First-principles data

crystal  symmetry  system  functional  remark  result  lab value
monoclinic Sr$_2$ZnO$_2$Br$_2$  C2/m  -  MACE-MPA-0 (machine-learned potential)  -  bulk modulus 42 GPa  -
orthorhombic Ca$_2$PdAu  Amm2  -  HSEsol+SOC  -  calculated band gap 0.0 eV  -
tetragonal YSc$_2$In$_2$N$_5$  I4/mmm  -  DFT-HSE06  -  calculated band gap 1.7 eV  -
orthorhombic ordered Sn$_{0.375}$Si$_{0.125}$Ge$_{0.5}$  Amm2  -  MACE-MPA-0 (machine-learned potential)  -  volume 27 Å³/atom  -
orthorhombic Ba$_2$MgAs$_2$  Cmc2$_1$  -  DFT-HSE06  -  calculated band gap 1.5 eV  -
CaAs2O6  P-31m  -  DFT-r2SCAN  -  volume 12 Å³/atom  -
rhombohedral ordered In$_{0.5}$Al$_{0.5}$N  R3m  ε$_{biax}$ = +1.6% in the (10$\bar{1}$0) plane  DFT-r2SCAN  -  strain normal to the (10-10) plane -1.177 %  -
tetragonal CaCo$_2$SiP  I4mm  -  rSCAN  -  volume 14 Å³/atom  -
tetragonal Hf$_3$ScTi$_4$Sb$_4$  I4mm  -  DFT-r2SCAN  -  density of states within about 0.4 eV of the Fermi level 0.607 states/eV per atom  -
Al8NP7  P-4m2  at 1.5 GPa  DFT-r2SCAN  without LO-TO splitting  highest zone-center phonon 556 cm-1  -
monoclinic TlAuI$_2$  C2/m  [001] axis strained uniaxially by +1%  DFT-PBEsol  -  volume 39 Å³/atom  -
Sr5Se4Te  I4/m  -  AM05  doubtful: it includes the strain energy of another functional's geometry  formation energy -2.0 eV/atom  -
tetragonal NaBe$_4$As$_3$  P4/mmm  -  PET-MAD-S 1.6 (machine-learned potential)  -  volume 16 Å³/atom  -
MgTaRuIr  F-43m  -  DFT-r2SCAN  -  shear modulus (Hill average) 131.4 GPa; Young's modulus (Hill average) 332.1 GPa; elastic constant C11 407.7 GPa; elastic constant C12 147.3 GPa; elastic constant C44 132.2 GPa; Poisson's ratio (Hill average) 0.264  -
monoclinic Sc$_3$AsS$_2$Se$_4$  Cm  [010] axis strained uniaxially by +0.75%  MACE-MPA-0+D3(BJ) (machine-learned potential)  -  lowest optical phonon at the zone centre (negative if imaginary) 67.95 cm⁻¹  -
tetragonal YZrZn$_2$  P4/mmm  -  DFT-PBEsol  -  formation energy -0.3 eV/atom  -
orthorhombic ZrSnO$_4$  Cmmm  -  PET-OMAD-S (machine-learned potential)  -  volume 12 Å³/atom  -
tetragonal ScTiPt$_2$  P4/mmm  fixed ScTiNi$_2$ cell  DFT-HSE06  -  density of states within about 0.2 eV of the Fermi level 0.696 states/eV per atom; mean Fermi velocity 5.747 10⁵ m/s  -
BaSr2O3  Immm  -  Hartree-Fock+SOC  without LO-TO splitting  highest zone-center phonon 371 cm-1  -
AgZr6Al  P4/mmm  -  DFT-r2SCAN  -  density of states within about 0.2 eV of the Fermi level 0.920 states/eV per atom  -
HfNb3Sn2  Amm2  -  PET-OMat-S (machine-learned potential)  -  volume 20 Å³/atom  -
CdSnAs2  P-4m2  +2.4% biaxial strain in the (001) plane  DFT-r2SCAN  -  lattice constant a 4.381 Å; lattice constant c 6.030 Å; density 5.466 g/cm³; mean distance to the nearest neighbour 2.653 Å; shortest distance from Sn to its first shell of neighbours 2.671 Å; longest distance from Sn to its first shell of neighbours 2.671 Å  unstrained CdSnAs2 (chalcopyrite, I-42d): density 5.72 g/cm³
orthorhombic In$_6$PSb$_5$  C222  -  r²SCANh  -  calculated smallest direct gap 0.519 eV  -
monoclinic Ba$_4$Cd$_2$Sb$_3$P  Cm  -  DFT-r2SCAN  -  volume 36 Å³/atom  -